Simulation summary

H adsorbed on clean Al(110), coverage 4.4 nm⁻², removal of one surface atom as AlH3(g), 0.90 nm² cell by rev-vdW-DF2//r2SCAN+rVV10 (remark: not checked against measurements; a rebuilt layer, which a real surface needn't reach; an upper bound) -> energy required for removal at the least strongly held site found, any ligands being taken from the surface 1.45 eV
gas-phase reaction Co(C2H4)(CO)2(NO) → Co(C2H4)(CO)(NO) + CO by ωB97M(2)//PBE0-D3(BJ) (remark: this method missed its lab check; the functionals disagree widely; far from the other functionals) -> reaction enthalpy for bond cleavage at 298 K 185.5 kJ mol⁻¹
Ni(CO)$_4$(ads) → Ni(CO)$_3$(ads) + CO(ads) on NiAl(110) (Al/Ni termination, Al precoverage 12.8 nm⁻²), 0.94 nm² cell by harmonic transition-state theory on r2SCAN+rVV10//rev-vdW-DF2 (remark: the same calculation in rev-vdW-DF2 missed its lab check on clean surfaces' barriers; the surface itself rearranges; an adsorbed state may be short-lived; the saddle has no imaginary mode on a rigid slab; may be too fast, as any rise to the separated fragments isn't counted) -> log₁₀ of the forward rate constant k$_f$ (s⁻¹) at 200 °C 4.8, log₁₀ of the forward rate constant k$_f$ (s⁻¹) at 300 °C 5.8, log₁₀ of the forward rate constant k$_f$ (s⁻¹) at 400 °C 6.6
gaseous InH2(OH)⁻, doublet, anion of: dihydrido(hydroxo)indium by ωB97X-D3(BJ) -> energy of zero-point vibrations 0.612 eV, harmonic wavenumber of the lowest-frequency vibration 186 cm-1, highest harmonic frequency ω$_{max}$ 3888 cm-1
atomic Cl adsorbed on bare θ-TaN(0001), ending in Ta, coverage 1.12 per nm² by r2SCAN+rVV10 (remark: the surface is metastable, as it has a lower form) -> q$_{ads}$ (Bader, net) -0.70 e, adsorbate-induced work-function shift, Δφ -0.27 eV, unsigned net spin moment of the adsorbate by Hirshfeld population analysis 0.00 μ_B
the gas-phase dissociative electron attachment e⁻ + SnHBr3 → SnHBr2⁻ + Br by r2SCAN-D4//ωB97X-D3(BJ) (remark: not checked against measurements) -> 0 K thermochemical limit for the reaction -0.08 eV
tetragonal P42/nmc HfO$_2$ co-doped with Nb on 3.12% of cation sites and N on 1.56% of anion sites, stress-free, one quasi-random Hf31NbO63N cell by r2SCAN+rVV10 -> mean atomic charge of Nb from Bader analysis 2.73 e, mean atomic charge of Hf from Bader analysis 2.74 e, mean atomic charge of O from Bader analysis -1.37 e, mean atomic charge of N from Bader analysis -1.57 e
the gas-phase dissociative ionization e⁻ + RhClBr2 → RhClBr⁺ + Br + 2 e⁻ by B2GP-PLYP-D3(BJ)//ωB97X-D3(BJ) (remark: not checked against measurements; a ground state's spin is unsure; spin-contaminated) -> 0 K thermochemical limit for the reaction 11.78 eV